Crystal, Space group, Case, Method, Remark, Result
pristine Cu(111), -, "Cl atom (bonded to Hf) of intact adsorbed HfCp2Cl2, adsorbate coverage of 1.14 per nm²", PBEsol ΔSCF on r²SCAN+rVV10 geometries, "not checked against measurements; the hole is probably overscreened in this small cell; a charge-transfer final state, so the main line may lie higher", "core-level Cl 2p3/2 binding-energy shift (relative to Cl bonded to Hf in gaseous HfCp2Cl2, after adding the adsorbate-free surface's work function) -0.34 eV"
reaction MoOCl3(g) + NH3(g) → Mo(s) + 1/2 N2(g) + 1/2 O2(g) + 3 HCl(g), -, -, r²SCAN+rVV10//rev-vdW-DF2, "this method missed its lab check, putting depositions too far uphill", electronic reaction energy 3.95 eV; reaction free energy with each gas at 1 bar (200 °C) 2.59 eV; reaction free energy with each gas at 1 bar (300 °C) 2.37 eV; reaction free energy with each gas at 1 bar (400 °C) 2.15 eV
amorphous SiO₂ with 4.1 OH/nm², -, "reaction O-[C3H9Si]* + MoOF4 → O-MoOF3* + [C3H9Si]F at a full inhibitor layer of (dimethylamino)trimethylsilane (bound by SiMe3(NMe2) + H* → SiC3H9* + C2H7N; 2.8 per nm²), 1.45 nm² supercell, gas pressure 10 Pa", transition-state theory on r²SCAN+rVV10, not checked against measurements; an unconfirmed saddle; one patch of a glass that a learned potential made; the slab has a lower form; with estimated vibrations, Arrhenius activation energy of the reaction from the adsorbed state (400 °C) 1.06 eV; log10 of the prefactor of the reaction from the adsorbed state in s⁻¹ (400 °C) 11.3; log10 of the rate constant of the reaction from the adsorbed state in s⁻¹ (400 °C) 3.4; log10 of the reverse rate constant in s⁻¹ (400 °C) 1.9; log10 of the reaction probability per collision (400 °C) -9.8
amorphous HfO₂ with 6.7 OH/nm², -, "HfCl4 adsorbed on a full inhibitor layer of trimethoxy(propyl)silane (bound by Si(nPr)(OMe)3 + H* → SiC5H13O2* + CH4O; 2.5 per nm²), 1.19 nm² supercell, gas pressure 10 Pa", transition-state theory on rev-vdW-DF2//r²SCAN+rVV10, not checked against measurements; it binds more strongly between the inhibitors; one patch of a glass that a learned potential made; rates may be too high at low temperature; with estimated vibrations, "log10 of the equilibrium fractional coverage by the intact molecule, ignoring reactions (250 °C) -5.9"
gaseous AlH2(SH)⁺, -, "doublet, cation of: dihydrido(sulfanyl)aluminium", ωB97X-D3(BJ), -, zero-point energy 0.580 eV; lowest harmonic wavenumber 137 cm-1; highest harmonic wavenumber 2678 cm-1
HCO* → CH* + O* on the Si-terminated TaSi₂(10-12) surface, -, -, r²SCAN+rVV10//rev-vdW-DF2, not checked against measurements; the surface itself rearranges, reaction energy (each species adsorbed separately) -2.02 eV
WC, P-6m2, neutral W-site vacancy, PBEsol on r²SCAN geometries, not checked against measurements, formation energy (against bulk W) 6.75 eV
non-crystalline InGaZnO₄ formed by cooling at 270 kelvin per picosecond, -, "O atom (bonded to 2 In and 1 Ga; 3.09 Å from the defect) at an O vacancy (charge +2; the missing O was bonded to 2 In and 2 Zn; nearest metals In at 2.2 Å, In at 2.4 Å, Zn at 2.7 Å, Zn at 2.9 Å and Zn at 3.1 Å)", LAK on r²SCAN geometries, such values missed their lab check; a learned potential made the glass, quadrupole coupling C_Q of ¹⁷O 5.11 MHz
Si, Fd-3m, "Si-site Au impurity at the 90-degree Shockley partial dislocation, Burgers vector 1/6⟨112⟩, line along ⟨110⟩, glide plane (111), core structure: glide set, with the double-period reconstruction, one defect per 15.4 Å of line", r2SCAN, "this method missed its lab check; may be wrong, to judge by measurements", "binding energy to the dislocation (positive if they attract, Fermi level at mid-gap, charge -1 at the core and 0 in the bulk) 1.35 eV"
polar orthorhombic (Pca21) HfO₂ with Ce on 12.5% of the cation sites, -, "fully relaxed Hf₂₈Ce₄O₆₄ supercell, one special quasi-random structure", HSE06, not checked against measurements, Hill bulk modulus 213 GPa; Hill shear modulus 107 GPa
Ir, Fm-3m, "suspended (100)-oriented film, 0.77 nm in thickness,, 4-atomic-layer slab, ordered H adsorption on the top side at a coverage of 6.7 × 10¹⁴ atoms/cm²", RPBE on rescaled r²SCAN geometries, this method missed its lab check on elements' work functions, work function (mean of the top and bottom faces) 5.43 eV
the reaction SiHF2* → SiHF* + F* on Si-terminated NbSi2(10-12), -, -, rev-vdW-DF2, -, F-Si distance in the transition state (breaking bond) 2.02 Å; magnitude of the transition state's imaginary frequency (rigid slab) 130 cm-1; net Bader charge on the adsorbate in the transition state -0.88 e; zero-point correction to the forward barrier -0.03 eV